DFT results

| compound | symmetry | system | method | remark | calculated bandgap [eV] | measured |
|---|---|---|---|---|---|---|
| TiCl2 | C2/m | - | PBEsol+DMFT | - | 0.00 | - |
| YS2 | C2/m | (010) surface, 8.5 Å film | PBEsol | - | 1.75 | - |
| Ca-Ru-Sn compound CaRu4Sn6 | I-42m | (001) surface, 9.8 Å film | HSE06 | - | 0.00 | - |
| ZnCdIn2Ga2Se4Te4 | C2 | - | optB88-vdW | - | 0.87 | - |
| UIr2Si2 (uranium iridium silicide) | P4/nmm | (100) surface, 4.1 Å film | HSE06 | not the ground state | 0.00 | bulk UIr2Si2 (CaBe2Ge2 type, P4/nmm): band gap 0 eV (a metal, no gap) |
| Ca-Au-Zn compound CaAu3Zn3 | - | slab cut parallel to the (0001) plane, about 10 Å thick (on the ordered crystal's own axes), with Ba for the outermost Ca | HSE03 | - | 0.00 | - |
| La-Pt-Ga compound LaPtGa3 | I4mm | - | HSE06 | - | 0.00 | - |
| Pd3S2 (palladium sulfide) | R32 | - | HSE06 | - | 0.00 | - |